Computed values

Compound; Symmetry; Case; Method; Result; lab value
ScGaAs2; P3m1; at 4 GPa; DFT (PBE); volume 24.9 Å³ per atom; -
rocksalt zinc(II) oxide; No. 225; -; optB88-vdW; calculated band gap 0.97 eV; ZnO (phase not stated): band gap 3.2 eV (probably optical gap)